Computed values

Within DFT-r2SCAN, Nb2ZrSb (space group Cmcm) is found to have an elastic stiffness constant C44 of 41.7 GPa, an elastic stiffness constant C55 of 96.6 GPa and an elastic stiffness constant C66 of 46.6 GPa.